| formula | space group | case | theory | remark | result |
|---|---|---|---|---|---|
| rhombohedral HfSHCl | R3m, rhombohedral | - | RPA@r2SCAN | - | ΔH<sub>f</sub> -1.46 eV per atom |
| Mg2CuInSe4 | I-4 | at 6 GPa | DFT-PBEsol | - | average volume per atom 23.0 Å^3/atom |
| Au2CuPbSe4 | I-42m | - | PET-OMat-S (machine-learned potential) | - | G<sub>H</sub> 8.52 GPa; VRH-averaged elastic modulus E 24.32 GPa; c<sub>11</sub> 59.94 GPa; c<sub>12</sub> 51.93 GPa; c<sub>13</sub> 52.76 GPa; c<sub>33</sub> 61.53 GPa |
| GaBiTe2 | R-3m | - | GAM | - | ΔH<sub>f</sub> -0.16 eV per atom |
| orthorhombic InCu<sub>3</sub>Se<sub>6</sub> | Cmmm, orthorhombic | - | DFT-PBEsol | - | D<sub>calc</sub> 6.189 g/cc; mean nearest-neighbour distance 2.449 Å; lattice parameter along the a axis 9.381 Å; b lattice parameter 11.42 Å; lattice parameter c 3.903 Å; average distance from the Se site to the atoms in its nearest-neighbour shell 2.463 Å |
| monoclinic Pt<sub>4</sub>WMoSi<sub>6</sub> | Pm, monoclinic | -2% isotropic strain within the (001) plane | DFT (r2SCAN) | - | lattice parameter along the a axis 5.390 Å; b lattice parameter 3.429 Å; lattice parameter c 9.340 Å; D<sub>calc</sub> 11.82 g/cc; mean nearest-neighbour distance 2.424 Å; shortest Mo–neighbor distance in the first coordination shell 2.496 Å |
| rhombohedral CS<sub>14</sub> | R-3m, rhombohedral | under 3 GPa pressure | HSE06+D3(BJ) | doubtful | electron effective mass m* 1.26 m0 |
| trigonal IrBaGeO<sub>6</sub> | P312, trigonal | +2% isotropic strain within the (0001) plane | MACE-MPA-0 (machine-learned potential) | - | average volume per atom 15.6 Å^3/atom |
| orthorhombic Cu<sub>2</sub>Ni<sub>2</sub>Ru | Imm2, orthorhombic | - | SCAN+rVV10 | - | density of electronic states g(E) within roughly 0.2 eV on either side of the Fermi level 1.081 states/eV per atom |
| SrPbTeO6 | P312 | on the lattice of SrSnTeO6 | QSGW | - | theoretical energy gap 5.47 eV |
| trigonal Zn<sub>3</sub>MgSe<sub>2</sub>Te<sub>2</sub> | P3m1, trigonal | - | TASK | - | electron effective mass m* 0.20 m0 |
| B2 MoW | Pm-3m, cubic | +2% isotropic strain within the (001) plane | DFT (LDA) | - | average volume per atom 15.6 Å^3/atom |